PBEsol on r2SCAN+rVV10 geometries run on perovskite SrZrO3 with 1 Bi_Sr and 1 Li_Sr substitutions in 8 formula units, most stable configuration found, stress-free, Pm symmetry, pseudocubic setting (a ≤ b ≤ c) (remark: not checked against measurements) finished: mean Born effective charge Z*_aa of Bi = 4.26 e, mean Bi BEC along b = 4.08 e, mean Born effective charge Z*_cc of Bi = 4.67 e, mean Born effective charge Z*_aa of Zr = 5.99 e, mean Zr BEC along b = 5.79 e, mean Born effective charge Z*_cc of Zr = 5.84 e